* TiBeGe (P63/mmc): DFT (r2SCAN) net spin moment 0.0 μB/atom